Simulation summary

Crystal, Case, Method, Remark, Electric quadrupole coupling constant C_Q of the O-17 nucleus [MHz], Quadrupole asymmetry parameter η
amorphous InGaZnO4 of low density (5.24 g/cm³), "O atom (neighbours Ga at 1.81 Å (which has 2 O), Zn at 1.95 Å (4 O), Zn at 1.96 Å (4 O); 2.84 Å from the defect) at an O vacancy holding one H (charge -1; as H on metal; the missing O was bonded to 2 Ga and 1 Zn; nearest metals Ga at 1.7 Å, Ga at 1.8 Å, Zn at 3.1 Å, Zn at 3.3 Å and In at 3.4 Å)", DFT (r2SCAN), "such values missed their lab check; a learned potential made the glass; metals trap two of the electrons, and in HSE06 such forms are almost never as stable as charge +1", -4.19, 0.64